[TASK] carbon substituting for oxygen near the interface of amorphous HfO2 on amorphous In2O3, 2.3 Å into the amorphous In2O3 from interface 1 (remark: one site in one model; the glass itself may hold the carrier; includes a wider rearrangement of the stack; a lower state of another sort isn't counted; an unsure charge correction; the same calculation in HSE06 missed its lab check): E(+6/+4) − E_V, with E_V of amorphous In2O3 = 1.74 eV